Calculated properties

compound	case	theory	remark	result
fluorinated anatase TiO₂(101) at 10.3 F/nm²	reaction Ti* + 4 F* + H(Me2amd)(g) → Ti vacancy + TiF3(Me2amd)(g) + HF(g) (Me2amd = N,N'-dimethylacetamidinate) at a top Ti atom (originally bonded to 4 O and 2 F), A = 1.16 nm² per surface cell	ωB97M-V//r2SCAN+rVV10	r2SCAN+rVV10 missed its lab check on which materials etch	overall energy of reaction per atom etched 3.97 eV
heterobilayer of SnSSe over ZrSe₂, stacked AbC AcB, with atomic planes Se, Sn, S from the bottom up in the upper layer	stacking order: bottom → top, anions: uppercase, in-plane lattices: strained to match	r2SCAN+rVV10	not checked against measurements	Ev(Γ) vs. top-surface vacuum level -6.171 eV; fraction of the VBM probability density in layer 1 from the bottom 99 %; fraction of the VBM probability density in layer 2 from the bottom 1 %; M-point conduction-band minimum (CBM) measured from the upper-surface vacuum level -5.433 eV; layer-resolved CBM weight (layer 1, numbered bottom to top) 55 %; layer-resolved CBM weight (layer 2, numbered bottom to top) 45 %
the gas-phase protolysis In(CH3)F2 + HF → InF3 + CH4	-	transition-state theory with Eckart tunneling on r2SCAN-D4//ωB97X-D3(BJ)	the same calculation in ωB97M-V missed its lab check on rates	log10 k at 100 °C (high-pressure limit, k in cm³ molecule⁻¹ s⁻¹) -18.8; log10 k at 200 °C (high-pressure limit, k in cm³ molecule⁻¹ s⁻¹) -17.7; log10 k at 300 °C (high-pressure limit, k in cm³ molecule⁻¹ s⁻¹) -16.9; log10 k at 400 °C (high-pressure limit, k in cm³ molecule⁻¹ s⁻¹) -16.3
gaseous Y(EtCp)3	name: tris(ethylcyclopentadienyl)yttrium	G0W0@ωB97X-D3(BJ)//ωB97X-D3(BJ)	not checked against measurements	ionisation energy of occupied level 1, counted from the highest, degenerate levels grouped 7.0 eV; ionisation energy of occupied level 2, counted from the highest, degenerate levels grouped 8.2 eV; ionisation energy of occupied level 3, counted from the highest, degenerate levels grouped 8.7 eV; ionisation energy of occupied level 4, counted from the highest, degenerate levels grouped 11.9 eV; ionisation energy of occupied level 5, counted from the highest, degenerate levels grouped 12.1 eV; ionisation energy of occupied level 6, counted from the highest, degenerate levels grouped 12.7 eV
an extra N atom in amorphous Ru50Ta50	mean over cells, most stable site half filled in equilibrium with ideal N2 gas	r2SCAN	not checked against measurements; a most stable site has a host atom moved to another place, and a lower one may have been missed; a learned potential made the glass	log₁₀(P_gas/1 bar) at T = 25 °C -60.3; log₁₀(P_gas/1 bar) at T = 100 °C -46.4; log₁₀(P_gas/1 bar) at T = 400 °C -21.7
the reaction Ir(C2H4)2(acac)* → Ir(CH3C(O)CC(CH3)O)(C2H4)2* + H* on Ir(211) precovered with 2.2 Si per nm²	1.82 nm² cell, acac: acetylacetonate	rev-vdW-DF2	this method missed its lab check on clean surfaces' barriers; the clean surface's value is doubtful; it binds differently on the clean surface	change in transition-state energy from the clean surface, with both energies relative to the gas -0.65 eV
H_i defect in amorphous In-Hf-Zn oxide, cation ratio In:Hf:Zn = 3:1:2	averaged over 3 sites with the hydroxyl O coordinated by 1 In and 2 Zn	HSE06	a learned potential made the glass; not checked against measurements	minimum single-hop proton migration barrier to another O, q = +1 0.78 eV
amorphous mixed oxide of indium, gallium and zinc in the atomic proportions 5:1:6	O atom (bonded to 4 In at 2.11 to 2.39 Å), defect-free, melt-quenched sample 6	HSE06 on r2SCAN geometries	such values missed their lab check; a learned potential made the glass	C_Q(¹⁷O) -3.62 MHz